Calculated properties

With r²SCAN+rVV10, we obtain for the reaction H2 → H* + H* (with one H going to the surface's O) on molybdenum (110) surface with an ordered (2×1) oxygen adlayer in three-fold hollows at half-monolayer coverage (supercell area of 1.12 nm²) a bond distance of the new H-O bond in the final state of 0.96 angstrom. Calculations on the reaction SiMe3(NHSiMe3) → hmds* + H* (by N-H scission, opening one of the surface's Si-O bonds; SiMe3(NHSiMe3) = hexamethyldisilazane) on methylated a-SiO₂ (SiOCH model) with 2.8 Si-CH₃ and 1.4 OH per nm² (supercell area of 1.45 nm²) with r²SCAN+rVV10 (remark: one patch of a glass that a learned potential made; the slab may have a lower form) yield a bond distance of the new H-O bond in the final state of 0.98 angstrom and a bond distance of the new N-Si bond in the final state of 1.73 angstrom. With r²SCAN+rVV10, we obtain for the reaction O-H* + RuO4 → O-RuO3(OH)* on amorphous TiO₂ with 4.1×10¹⁴ OH/cm² (supercell area of 1.46 nm²) (remark: one patch of a glass that a learned potential made) a bond distance of the new H-O bond in the final state of 0.97 angstrom and a bond distance of the new Ru-O bond in the final state of 1.91 angstrom. Calculations on the reaction MoO2Cl* + H2 → (MoO2Cl·H2)* (with its H-H bond parted) on amorphous MoO3 with 4.1 OH per nm² (a model of molybdenum's native oxide), carrying the product of O-H* + MoO2Cl2 → O-MoO2Cl* + HCl (1.46 nm² cell) with r²SCAN+rVV10 (remark: one patch of a glass that a learned potential made; the path was followed in a higher electronic state; the precursor's own reaction is doubtful) yield a length of the new H-O bond in the product (shorter of two) of 0.97 Å and a length of the new H-O bond in the product (longer of two) of 0.98 Å. With r²SCAN+rVV10, we obtain for the reaction C3H7Cl2Si* + H2O → C3H8Cl2OSi + H* at a full inhibitor layer of trichloro(propyl)silane (bound by Si(nPr)Cl3 + H* → SiC3H7Cl2* + HCl; 2.5 per nm²) on amorphous HfO₂ with 6.7×10¹⁴ OH/cm² (supercell area of 1.19 nm²) (remark: one patch of a glass that a learned potential made; other bonds change too) a bond distance of the new H-O bond in the final state of 0.96 angstrom. With r²SCAN+rVV10, we obtain for the reaction Ru(EtCp)(NC4H4) → C11H12NRu* + H* (by C-H scission; Ru(EtCp)(NC4H4) = (ethylcyclopentadienyl)(pyrrolyl)ruthenium) on Cu native-oxide surrogate, Cu₂O(100) with 5.6 bridging OH per square nanometer (supercell area of 1.43 nm²) a bond distance of the new H-O bond in the final state of 0.98 angstrom and a bond distance of the new C-Cu bond in the final state of 1.89 angstrom. Calculations on the reaction Ru(EtCp)* + H2 → RuH(EtCp)* + H* (with that H on an atom that held the fragment) on amorphous Ta₂O₅ surface with 4.7 OH groups per nm² after bis(ethylcyclopentadienyl)ruthenium reacts with O-H* to form O-Ru(EtCp)* and release ethylcyclopentadiene (supercell area of 1.27 nm²) with r²SCAN+rVV10 (remark: one patch of a glass that a learned potential made; the slab has a lower form) yield a bond distance of the new H-O bond in the final state of 0.98 angstrom and a bond distance of the new Ru-H bond in the final state of 1.64 angstrom. With r²SCAN+rVV10, we obtain for the reaction MoO2Br* + H2 → MoHOBr(OH)* on β-Si3N4(0001) with 6.0 OH and 6.0 NH per nm², carrying the product of O-H* + MoO2Br2 → O-MoO2Br* + HBr (supercell area of 1.50 nm²) (remark: the reference surface relaxed to a lower form; the slab has a lower form) a bond distance of the new H-O bond in the final state of 0.98 angstrom and a bond distance of the new Mo-H bond in the final state of 1.69 angstrom.